rev-vdW-DF2 run on CH3CN adsorbed on Cu(111) (remark: this method missed its lab check on binding energies) finished: harmonic Gibbs free energy of adsorption at 10 Pa and 200 °C = 0.61 eV, harmonic Gibbs free energy of adsorption at 10 Pa and 300 °C = 0.82 eV, harmonic Gibbs free energy of adsorption at 10 Pa and 400 °C = 1.03 eV